With LAK on r2SCAN geometries, we obtain for an O vacancy holding one H (charge 0; as H on metal; the missing O was bonded to 1 In, 1 Ga and 2 Zn; nearest metals Ga at 1.9 Å, Zn at 2.0 Å, In at 2.2 Å, Zn at 2.7 Å and Ga at 3.5 Å) in amorphous InGaZnO4 with a low mass density of 5.53 g cm⁻³ (remark: not checked against measurements; a learned potential made the glass; it may ionize in a larger cell; this form is never the stable one in HSE06) a standard deviation of the whole ESR pattern from In, Ga and H hyperfine splittings of 712.0 mT, a standard deviation of the whole ESR pattern from In, Ga and H hyperfine splittings (without the nucleus that adds most) of 19.2 mT and a participation ratio of the spin (as a share of a cell of about 170 atoms) of 0.028.